an unsupported (011) nanosheet comprising 8 cationic layers of m-ZrO2 (P21/c) (H2O coverage of 5 per 38 Å² on each side) was studied in one-shot HSE06 on r²SCAN+rVV10 orbitals and geometries (remark: this method missed its lab check; some molecules are loosely bound and turn easily; sensitive to the arrangement of H; the k-mesh can miss a band edge), where its bulk-referenced ionization potential (average of the two surfaces) equals 6.58 eV.

Within r2SCAN, an O atom (bonded to 4 Zn; 3.03 Å from the defect) at interstitial H (charge -1; as H on metal; nearest metals Ga at 1.6 Å, Ga at 2.4 Å, Zn at 2.4 Å, Zn at 2.9 Å and In at 3.2 Å) in amorphous In-Ga-Zn-O (In:Ga:Zn = 5:1:6) (remark: not checked against measurements; a learned potential made the glass; usually not the lowest form at this charge; without the cell's charged background, about 0.2 eV higher per unit of positive charge; with the core hole its sign may differ) is found to have an initial-state O 1s core-level binding energy shift relative to the O average in the defect-free film of -0.44 eV and an initial-state O 1s core-level binding energy shift relative to the same atom in the defect-free structure of 0.04 eV.

Within scalar-relativistic CCSD(T), an isolated neutral P–Sc atom pair (lowest state identified, spin-unrestricted SCF) (remark: unlike r2SCAN's) is found to have a Nα − Nβ at R = 0.7 Å of 4, a Nα − Nβ at R = 1.1 Å of 0.00, a Nα − Nβ at R = 1.2 Å of 0.00 and a Nα − Nβ at R = 1.6 Å of 2.

A C atom (in C4H12NSi; bonded to 2 H, N and C; one of 2 alike) of the adsorbed product of the step O-H* + SiH2(NEt2)2 → O-SiH2(NEt2)* + HNEt2 on hydroxylated α-Al2O3(0001), with 15.3 bridging OH per nm² (coverage 0.73 per nm²) was studied in PBEsol ΔSCF on r²SCAN+rVV10 geometries (remark: not checked against measurements; the product may have lower forms), where its core-level C 1s binding-energy shift (relative to C bonded to 2 H, N and C in gaseous SiH2(NEt2)2) equals -1.08 eV.

Within r²SCAN+rVV10, the reaction Hf(OCH3)2* + CH3OH(g) → Hf(OCH3)3* + H* (on O) at a top Hf atom (originally bonded to 6 O) on unmodified (-111) face of monoclinic-phase HfO2 (simulation cell with a 1.31 nm² cross-section parallel to the surface) (remark: not checked against measurements; a state may be metastable) is found to have a reaction energy of the ligand's uptake of -1.11 eV.

One impact of a neutral 25 eV Ar atom on Si(100)-(2×1), with one H on each dimer atom (incident along the normal, on a line that passes 0.35 Å from H 1.4 Å above the top and 0.28 Å from Si at the top, slab at 0 K) was studied in PBEsol on r²SCAN geometries (remark: not checked against measurements; a longer run might end differently; one trajectory, not a mean), where its net energy change of the relaxed slab plus any departed species at rest, relative to the pristine slab and the free projectile equals 2.40 eV.

Within r2SCAN, C_Ga substitutional defect at a 90° Shockley partial with Ga core in GaAs (F-43m, cubic) (Burgers vector 1/6⟨112⟩, line along ⟨110⟩, glide plane (111), core structure: glide set, with the double-period reconstruction, one defect per 16.0 Å of line) (remark: this method missed its lab check in Si; includes the potential of a charged line, which depends on the cell) is found to have a segregation energy to the dislocation for charge state +1, sign chosen so that positive means attraction of 1.23 eV.

Within LDA on r²SCAN+rVV10 geometries, a free-standing (001) film of 6 cation layers cut from polar orthorhombic (Pca21) HfO2 (polar axis c, with 3 H2O taken up on each face and 1 × (H⁺ taken off on the positive face and H⁺ added on the negative face) per 26 Å² cell) (remark: not checked against measurements; some molecules are loosely bound and turn easily; sensitive to the arrangement of H) is found to have an electron potential energy in vacuum outside the positive polar surface minus that outside the negative one of 1.08 eV.

an isolated pair of neutral Ag and La atoms (lowest electronic state found, positive if the La end is positive) was studied in scalar-relativistic r²SCAN, where its dipole moment at a separation of 2.4 Å equals 2.54 D.

Within r²SCAN+rVV10, a 5-layer stack of WS2 in AbA BcB AbA BcB CaC stacking (sites lettered from the bottom, anions in capitals) (remark: not checked against measurements) is found to have an interlayer binding energy per unit area per interface of 22.31 meV/Å^2.

The reaction Hf* + CO(g) → Hf(CO)* at a top Hf atom (originally bonded to 6 F) on glassy HfF4 (simulation cell with a 1.39 nm² cross-section parallel to the surface) was studied in rev-vdW-DF2//r²SCAN+rVV10 (remark: not checked against measurements; one site of one small amorphous model), where its reaction energy of the ligand's uptake equals -0.43 eV.

The Ta_i defect in β-Si3N4 (charge +1, spin 1, about S6 symmetry, nucleus: N with 3 Si at 1.73 to 1.74 Å, 3.29 Å from the atom with the most spin, mean of 6 alike) was studied in HSE06, where its Np↑ − Np↓ in the atom's PAW sphere equals 0.008 electrons.

the reaction C2H5* → CH3CH* + H* on Si-terminated tetragonal WSi2(112) was studied in rev-vdW-DF2 (remark: not checked against measurements; the surface itself rearranges), where its reaction energy for separately adsorbed reactants and products equals 0.38 eV.

Within HSE06-D3(BJ)//r²SCAN+rVV10, the reaction Sc* + 3 F* + 3 Hacac(g) → Sc vacancy + Sc(acac)3(g) + 3 HF(g) at a top Sc atom (originally bonded to 6 F) on six-coordinated surface site of ScF3(100) (simulation cell with a 1.62 nm² cross-section parallel to the surface) (remark: r2SCAN+rVV10 missed its lab check on which materials etch; includes a rearrangement of the surface; the vacancy's form may be peculiar to r2SCAN+rVV10) is found to have a net reaction energy per atom removed of 3.74 eV.

Within ωB97M-V//ωB97X-D3(BJ), the gas-phase dissociative ionization e⁻ + GeMe3(OCH2CF3) → GeMe3⁺ + OCH2CF3 + 2 e⁻ (remark: not checked against measurements) is found to have a reaction threshold energy from thermochemistry at 0 K of 10.40 eV.

Si-Si bond oxidation by H2SO5 in water (silicon cluster model SiH(SiH3)2-SiH3) (+3 explicit H2O, [preassociated etchant] = 1 M, one-step oxidation) was studied in LC-ωPBE-D3(BJ)/SMD//B3LYP-D4 (remark: this method missed its lab check), where its maximum Gibbs energy rise from the reactants or any minimum to a later transition state at 25 °C equals 155.6 kJ mol⁻¹ and its lg(k/s⁻¹) per bond from Eyring theory at 25 °C and c(preassociated etchant) = 1 mol/L equals -14.5.

the aqueous Si(OH)2F-OSi(OH)3 + HF + H3O⁺ reaction (Si–O cleavage, SiO2 cluster model) (explicit solvation by 3 extra waters, 1 molar etchant in preassociated form, associative channel) was studied in ωB97M-V/C-PCM//B3LYP-D4 (remark: this method missed its lab check), where its Gibbs free energy change from the separated reactants to the product complex at 25 °C equals 20.2 kJ mol⁻¹.

Within r²SCAN + SOC + Boltzmann transport with a constant mean free path, MoSi2-type PdTi2 (I4/mmm, tetragonal) (r²SCAN geometry) (remark: the same calculation in r2SCAN missed its lab check) is found to have an apparent carrier concentration from the magnitude of the mean Hall coefficient at 295 K of 19.2 ×10²² cm⁻³ and a Hall mobility per nm of mean free path at 295 K of 0.291 cm2/V·s.

Within rev-vdW-DF2, *AlH(CH3)2F → *AlH(CH3)2 + *F on Al3Ta(110) (Al-terminated) is found to have a transition-state Al–F bond length for the bond being broken of 2.51 angstrom, a magnitude of the TS imaginary frequency with the slab atoms held fixed of 64 cm⁻¹, a net adsorbate charge at the transition state from Bader analysis of -1.33 e and a zero-point energy correction to the forward activation energy of -0.04 eV.

Within CCSD(T)//ωB97X-D3(BJ), the CuCl⁺ + Br + 2e⁻ channel in electron ionization of gaseous CuClBr (remark: not checked against measurements) is found to have a reaction threshold energy from thermochemistry at 0 K of 12.14 eV.

Within r²SCAN-D4/SMD//B3LYP-D4 with 12 explicit outer waters, aqueous dissociation ([Ba(NH3)(H2O)8]^2+ = [Ba(NH3)(OH)(H2O)5]^+ + 2 H2O + H^+) (remark: the same calculation in ωB97M-V/SMD missed its lab check; the method's mean absolute error on like measurements is 2.6 log units) is found to have a pK_a at 25 °C of 10.5.

Within r²SCAN+rVV10, monoclinic (P21/c) ZrO2 with La on 3.12% and Y on 3.12% of cation sites and compensating vacancies on 1.56% of O sites (σ = 0, single SQS configuration, Zr30LaYO63) is found to have a Born effective charge Z* of La (average) of 4.36 e, a Born effective charge Z* of Zr (average) of 5.27 e, a Born effective charge Z* of Y (average) of 3.97 e and a Born effective charge Z* of O (average) of -2.64 e.

Within ωB97M-V/C-PCM//B3LYP-D4, the scission of the Si-N bond of Si(NH2)3-NHSi(NH2)3 (a Si3N4 model cluster) by HF2⁻ in aqueous solution (1 M etchant, 3 more waters treated explicitly, associative channel) (remark: this method missed its lab check; probably overstates the barrier, as another protonated group would leave first; ωB97M-V's Si-N barriers are far below those from measured etch rates) is found to have a maximum Gibbs energy rise from the reactants or any minimum to a later transition state at 25 °C of 53.2 kJ mol⁻¹ and a log10 of the Eyring rate constant per bond (s⁻¹) at 25 °C and 1 M etchant of 3.5.

The O_i defect in ordered Ga0.125Al0.875N (Cm, monoclinic) (atomically ordered alloy) was studied in DD-RSH-CAM, where its nearest-neighbour O–N distance, charge state +1 equals 1.35 angstrom, its nearest-neighbour O–N distance, charge state 0 equals 1.44 angstrom and its nearest-neighbour O–Al distance, charge state -2 equals 1.76 angstrom.